DFT results

| Formula | Symmetry | Functional | Result |
|---|---|---|---|
| AlW₂Ge₃ | P4mm | r2SCAN meta-GGA | unscreened free-carrier plasma energy ħω_p 3.61 eV; smallest eigenvalue of the unscreened plasma frequency tensor 2.45 eV; ħω of the lowest plasmon 20.52 eV; solar absorptance αs (opaque) 52 %; daylight transmission at 10 nm thickness 20 %; width of the hyperbolic region 0.00 eV |
| PbPdPr | P6̄2m | r2SCAN meta-GGA | bulk modulus B 84 GPa |
| antifluorite magnesium stannide | - | r2SCAN shifted to the HSE06 gap | direct optical absorption coefficient α at λ = 589 nm 21 per μm; ideal PCE at 0.5 μm absorber thickness (direct transitions only) 0.1 % |
| Mg₅Sc | Cmmm | r2SCAN meta-GGA | average QTAIM charge of Sc 0.90 e; average QTAIM charge of Mg -0.18 e |
| ordered Hf₃In₀.₅Al₀.₅ | P4/mmm | r2SCAN meta-GGA | unscreened free-carrier plasma energy ħω_p 3.26 eV; smallest eigenvalue of the unscreened plasma frequency tensor 3.11 eV; ħω of the lowest plasmon 16.69 eV; localized surface plasmon resonance quality factor −ε1/ε2 at 633 nm 0.15; solar absorptance αs (opaque) 38 %; daylight transmission at 10 nm thickness 19 % |
| Na2GaBS4 | I-4 | r2SCAN meta-GGA | DOS effective mass md* of the conduction band 0.63 m0; 300 K effective density of conduction-band states NC 1.2e+19 cm⁻³; energy of the next conduction band above the lowest one 0.22 eV; mh* 0.71 m0; DOS effective mass m*_DOS (holes) 0.71 m0; Nv at 300 K 1.5e+19 cm⁻³ |
| PbK₂I₂F₂ | I4/mmm | r2SCAN shifted to the HSE06 gap + spin-orbit coupling | direct-transition absorption onset at α = 1 × 10⁴ cm⁻¹ 3.04 eV; theoretical excess of the optical onset over the energy gap 0.00 eV; direct-transition absorption onset at α = 10 × 10⁴ cm⁻¹ 3.71 eV; direct optical absorption coefficient α at λ = 589 nm 0.00 per μm; ideal PCE at 0.5 μm absorber thickness (direct transitions only) 4.1 % |
| CaAs₂ | P2₁/m | r2SCAN meta-GGA | bulk modulus B 51 GPa |
| AgTl₂GeBr₅ | Cmc2₁ | r2SCAN+rVV10 | DOS-weighted average of E − E_VBM over occupied Ge 4s states -6.42 eV; per-atom electron population of the occupied Ge(4p) states 1.6; per-atom electron population of the occupied Br(4p) states 5.3; DOS-weighted average of E − E_VBM over occupied Br 4p states -2.31 eV |
| Cs₂AsBrCl₆ | Fm3̄m | HSE06 hybrid DFT | theoretical min. direct gap 1.07 eV; theoretical E_gap with SO coupling 0.43 eV; theoretical min. direct gap (incl. SOC) 0.99 eV |
| InTi₂ | I4/mmm | r2SCAN meta-GGA | principal component of the electric field gradient at the titanium site 1.69 ×10²¹ V/m²; ηQ(Ti) 0.35; Ti quadrupolar coupling constant CQ (absolute value) 10.1 MHz; highest pure quadrupole resonance frequency of titanium 2.14 MHz; principal component of the electric field gradient at the indium site -7.80 ×10²¹ V/m²; ηQ(In) 0.35 |
| CoNa₃K₃Br₈ | R3̄m | r2SCAN+U+rVV10 | VB1–VB2 splitting in the spin channel of the VBM 0.01 eV |
| CoScP | P2₁/m | r2SCAN meta-GGA | ħω_p 1.85 eV; r.m.s. Fermi speed 2.16 ×10⁵ m/s; ρ0 × λ 35.8 ×10⁻¹⁶ Ω m²; lowest Drude plasma frequency 1.17 eV; highest plasma frequency ωp in any direction 2.72 eV; resistivity–mean free path product along the best axis 18.8 ×10⁻¹⁶ Ω m² |
| Mg2Au2Al | P4/mbm | r2SCAN meta-GGA | density of states at the Fermi level with spin-orbit coupling 0.32 per eV per atom |
| YLaH₂I₄ | P6̄m2 | r2SCAN+rVV10 | La–H nearest-neighbor distance 2.37 angstrom; Y–H nearest-neighbor distance 2.37 angstrom; Y–I nearest-neighbor distance 3.15 angstrom; La–I nearest-neighbor distance 3.25 angstrom |
| W₄V₂Ta₃ | P3̄m1 | r2SCAN meta-GGA | G 57.9 GPa; E 161 GPa; lateral contraction ratio ν 0.39; volumetric mass density 16 g cm⁻³; K 241 GPa; universal anisotropy 0.78 |
| FeF₂ (iron(II) fluoride) | Pbca | r2SCAN+U | Fe–F nearest-neighbor distance 2.03 angstrom |
| Cu₉BaSi₄ | I4/mcm | r2SCAN meta-GGA | average QTAIM charge of Ba 1.22 e; average QTAIM charge of Cu -0.09 e; average QTAIM charge of Si -0.10 e |
| CuRh₂Sr₂Ge₃ | Amm2 | r2SCAN meta-GGA | principal component of the electric field gradient at the copper site 7.14 ×10²¹ V/m²; ηQ(Cu) 0.75; Cu quadrupolar coupling constant CQ (absolute value) 38.0 MHz; highest pure quadrupole resonance frequency of copper 20.7 MHz |
| Ga₃Ni₂Y | P6/mmm | r2SCAN meta-GGA | cell volume per atom 15.4 Å^3/atom |
| GaMnCu₂Te₄ | I4̄2m | r2SCAN+rVV10 | E_f -0.30 eV atom⁻¹ |
| Sn₅Co₃Ge | C2/m | r2SCAN meta-GGA | principal component of the electric field gradient at the germanium site 22.6 ×10²¹ V/m²; ηQ(Ge) 0.98; Ge quadrupolar coupling constant CQ (absolute value) 107 MHz; highest pure quadrupole resonance frequency of germanium 16.4 MHz |
| AlZnF₆ | R3̄ | r2SCAN meta-GGA | DOS at EF 0.96 per eV per atom |
| Ni₂YAs₂ | P4/nmm | r2SCAN meta-GGA | principal component of the electric field gradient at the yttrium site 0.15 ×10²¹ V/m²; ηQ(Y) 0.00 |